Calculated properties

wurtzite AlN with In on 16.7% of the cation sites, (0001) film at 0% biaxial strain, one quasi-random Al40In8N48 cell by DFT-r2SCAN (remark: not checked against measurements) -> a 3.177 Å, lattice constant c 5.108 Å
gas-phase reaction CH2ICHO → CH2CHO + I by a collision-limit estimate on PBE0-D3(BJ) with Lindemann falloff (remark: not checked against measurements) -> log10(k_max / s⁻¹) at 300 °C in 100 Pa N2, with k_max an upper bound on the rate constant -3.3
Al(CH3CH(CH2)CH3)3Cl* on NiAl(110) with mixed Al/Ni termination by rev-vdW-DF2 -> total net Bader charge summed over the adsorbate atoms -0.84 e, work function change upon adsorption at one adsorbate per 1.64 nm² -0.39 eV, upper end of the adsorbate's harmonic vibrational spectrum 3008 cm^-1
the reaction N2H4* → 2 NH2* on Rh(111) precovered with 2.0 CH2CHCH2 per nm², 1.01 nm² cell by r2SCAN+rVV10//rev-vdW-DF2 (remark: the same calculation in rev-vdW-DF2 missed its lab check on clean surfaces' barriers; the slab's lower magnetic state isn't used) -> activation energy (Ea) relative to the adsorbed reactant state 0.39 eV, Ea,rev (from separately adsorbed products) 2.05 eV, transition-state destabilisation relative to the clean surface, both energies referenced to the gas (positive = less stable) 0.31 eV
low-density a-InGaZnO4 model with ρ = 5.53 g·cm⁻³, Zn atom (bonded to 4 O; 3.50 Å from the defect) at interstitial H (charge -1; as H on metal; nearest metals Ga at 1.6 Å, Zn at 2.0 Å, Ga at 2.6 Å, Zn at 3.1 Å and In at 3.2 Å) by HSE06 on r2SCAN geometries (remark: such values missed their lab check; a learned potential made the glass; usually not the lowest form at this charge) -> ⁶⁷Zn quadrupole coupling constant (C_Q) 26.8 MHz
MoF6* → MoF5* + F* on Mo(110) precovered with 10.7 NH/nm², slab cell with a surface area of 1.12 nm² by harmonic transition-state theory on rev-vdW-DF2 (remark: this method missed its lab check on clean surfaces' barriers; any barrier to entering the layer is left out; DFT didn't follow the whole path; may be too fast, as any rise to the separated fragments isn't counted) -> log10 of the probability of reaction per impinging gas molecule at 300 °C, provided the layer does not block it 0.0
β-Si3N4(0001) with 6.0 OH and 6.0 NH per nm², etch step (*N)2SiF2 + HF(g) + NH3(g) → (*N)SiF3 + *NH + NH3(g) (HF breaking the Si-N back bond, with NH3 as the proton's relay; once the site has reacted with 1 HF; the site also has a dative bond to *NH2), 1.50 nm² cell by r2SCAN+rVV10 (remark: this method missed its lab check on barriers; a higher saddle may lie on the way; a lower path may exist; the saddle covers only a later part of the step; the saddle covers only part of the step; the surface is metastable, as it has a lower form) -> transition-state energy relative to the adsorbed products 1.39 eV
amorphous In-Zn mixed oxide with a molar In-to-Zn ratio of 5:1, In atom (neighbours O at 2.09, 2.13, 2.18, 2.25 and 2.32 Å; nearest metal Zn at 3.34 Å; 2.73 Å from the defect) at an O vacancy (charge +2; the missing O was bonded to 4 In and 1 Zn; nearest metals Zn at 2.2 Å, In at 2.5 Å, In at 2.6 Å, In at 2.7 Å and In at 2.8 Å) by DFT-r2SCAN (remark: such values missed their lab check, which had only other elements; a learned potential made the glass; the sign means little, as η is near 1) -> QCC C_Q for In-115 143 MHz, asymmetry parameter of the nuclear quadrupole interaction 0.98
gaseous MoCl4(OMe), name: tetrachloro(methoxo)molybdenum by ωB97M-V//ωB97X-D3(BJ) (remark: not checked against measurements; far from the other functionals) -> vertical ionisation energy (VIE) 9.19 eV, adiabatic ionization energy (AIE) 8.83 eV
zincblende Si0.5Ge0.5, Fe at an interstitial site (Fe(i)), an ordered alloy, charge +1, spin 3/2, about C3v symmetry, nucleus: Si with 4 Ge at 2.40 Å, 4.65 Å from the atom with the most spin, mean of 3 alike by DD-PBE0 on HSE06 geometries -> net unpaired spin inside the atomic Voronoi polyhedron 0.007 electrons
interstitial H near the interface of SiO2 on Si0.75Ge0.25(110) strained to Si, 5.2 Å into the amorphous SiO2 from interface 2, bonded to 1 O at charge +1, bonded to 1 Si at charge -1, Fermi level at the VBM of Si0.75Ge0.25, against H2 molecules by DFT-r2SCAN (remark: one site in one model; its depth differs with its charge; not checked against measurements) -> ΔHf (q = +1) 0.98 eV, ΔHf (q = -1) 2.39 eV
the gas-phase ion-pair formation e⁻ + GaH(NEtMe) → GaH⁻ + NEtMe⁺ (rearranged) + e⁻ by ωB97M-V//ωB97X-D3(BJ) (remark: not checked against measurements) -> thermodynamic threshold energy at 0 K 6.65 eV
α-TeO2 in No. 92, As-for-Te substitution (AsTe) by DFT-HSE06 (remark: not checked against measurements) -> maximum stable charge state, q_max 1 e, minimum stable charge q_min -1 e
bare W(110), reaction [C6H13S]* + HfCp(NMe2)3 → NMe2* + [C6H13S]Hf(C5H5)(NMe2)2 (HfCp(NMe2)3 = (cyclopentadienyl)tris(dimethylamido)hafnium) at a full inhibitor layer of hexanethiol (bound by HexSH → C6H13S* + ½ H2; 6.1 per nm²), less one molecule per cell,, 1.48 nm² cell, gas at 10 Pa by transition-state theory on rev-vdW-DF2//r2SCAN+rVV10 (remark: not checked against measurements; from a constrained structure, not a true saddle; the final products' energy is unknown; the reference layer relaxed to a lower form; with estimated vibrations) -> log10(r_net / s⁻¹) per site at 150 °C, competing reactions neglected -89.8, log10(r_net / s⁻¹) per site at 250 °C, competing reactions neglected -74.0, log10(r_net / s⁻¹) per site at 350 °C, competing reactions neglected -63.2
reaction Ti(N(CH3)2)3(Cp)* → Ti(N(CH3)2)3* + (Cp)* on Al-terminated Al3Ti(110) by RPBE//rev-vdW-DF2 (remark: the barrier may be too low, as DFT didn't follow the whole path; DFT didn't follow the whole path) -> transition-state energy referenced to the vapour-phase reactant 1.79 eV
thermal atomic layer deposition of Ir on Ir(111) from IrCl(CO)3 and CH3CH2OH, with IrCl(CO)3 dosed first, doses: 10 Pa for 2 s then 100 Pa for 10 s, with 5 s purges by a mean-field microkinetic model on optB88-vdW//rev-vdW-DF2 (worse than guessing on published processes) (remark: this model missed its lab check; the model has no sink for the precursor's carbon, so any that stays limits growth; unlimited, CVD-like growth from an endless supply of gas; growth may be false, as it's under a layer whose volatility is assumed) -> net areal density of Ir atoms added per cycle at 200 °C 0.23 atoms/nm²